Simulation summary

Q: What does DFT-PBEsol give for rock-salt calcium monosulfide?
A: The unit cell dimension a is 5.633 Å.
In the lab, it shows a = 5.68 Å (cF8).

Q: What does DFT-r2SCAN give for a sheet of orthorhombic plumbous oxide (1L)?
A: The electron effective mass m* is 0.41 m_e.

Task: estimate the DFT-PBEsol result for YGaO$_3$ in R32.
Answer: density 5.723 g/cc, average nearest-neighbour interatomic distance 2.064 Å, unit cell dimension a 5.396 Å, lattice parameter c 14.27 Å and mean separation ⟨d⟩ between gallium and its 6 closest neighbors 2.052 Å

Task: estimate the DFT-PBEsol result for the (010) surface of Ru3Rh in Pmmn (4.3 Å film).
Answer: density of electronic states g(E) within roughly 0.2 eV on either side of the Fermi level 1.726 states/eV per atom

Q: What does DFT-r2SCAN give for the (110) surface of gamma-copper monobromide in F-43m (thickness t = 6.1 Å)?
A: The average nearest-neighbour interatomic distance is 2.370 Å, the vertical distance between the film's topmost and bottommost nuclei is 4.570 Å and the smallest interatomic separation is 2.337 Å.

Task: estimate the DFT-PBEsol result for Ga4AlSb5 in R3m.
Answer: unit cell dimension a 4.328 Å, lattice parameter c 52.87 Å, density 5.311 g/cc, average nearest-neighbour interatomic distance 2.646 Å and smallest interatomic separation 2.643 Å

Task: estimate the DFT-HSE06 result for the (11-20) surface of SnGe$_2$SeTe$_2$ in P3m1 (thickness t = 4.2 Å).
Answer: computed energy gap 1.29 eV

Q: What does DFT (LDA) give for a sheet of 4Hb-tantalum(IV) selenide (layer count 4) (remark: doubtful)?
A: The work function is 5.68 eV.

Q: What does PET-OMat-S+D3(BJ) (machine-learned potential) give for BiSb$_3$Te$_6$ in Pm (remark: doubtful)?
A: The alloy formation enthalpy from the R-3m parent compounds Bi$_2$Te$_3$ and Sb$_2$Te$_3$ is 1.169 meV per atom.

Task: estimate the DFT-PBE result for neutral oxygen at an interstitial site ($\mathrm{O_{i}}$) in ordered Ge$_{0.25}$Si$_{0.75}$ in P-4m2 (32-atom host supercell, Ge-rich regime) (remark: doubtful: it includes the strain energy of another functional's geometry).
Answer: E$_{form}$ -2.36 eV

Q: What does DFT-PBE give for the (100) surface of HfO$_2$ (hafnium(IV) oxide) in Pca2$_1$ (thickness t = 7.8 Å)?
A: The CBM depth below vacuum is 2.95 eV.
In the lab, HfO2 (phase not stated) shows an electron affinity of 2.5 eV.

Q: What does DFT-PBEsol give for ordered In$_{0.5}$Ga$_{0.5}$Te in P4/mmm?
A: The density of electronic states g(E) within roughly 0.4 eV on either side of the Fermi level is 0.409 states/eV per atom.

Q: What does PET-OMat-S (machine-learned potential) give for GeSb$_2$Te$_4$ (GST-124) in R-3m?
A: The cell volume per atom is 30.0 Å^3/atom.

Q: What does DFT (LDA) give for W4MoS10 in Cm?
A: The computed width of the largest electronic gap close to E$_F$ is 0.927 eV and the computed energy of the lowest unoccupied state relative to the highest occupied state is 0.927 eV.

Task: estimate the DFT-PBE result for a neutral W-on-Si antisite (next to 3 Mo, 5 Si, 1 V and 1 W) in VWMoSi6 in Fmm2 (27-atom cell) (remark: doubtful: the average over energy may be far from the value at the Fermi level itself, and can even change the other way).
Answer: density of electronic states g(E) within roughly 0.4 eV on either side of the Fermi level 0.288 states/eV per atom

Task: estimate the MACE-MPA-0 (machine-learned potential) result for the neutral silver vacancy ($\mathrm{V_{Ag}}$) in cuprite-structure disilver oxide (48-atom host supercell, O-rich regime).
Answer: E$_{form}$ 0.03 eV